At the PET-OMat-S (machine-learned potential) level, TaNb5C3Se6 (Cm) (remark: doubtful: it includes the strain energy of another functional's geometry) shows an energy of mixing from Nb2CSe2 and Ta2CSe2 in the R-3m structure of -2.946 meV/atom.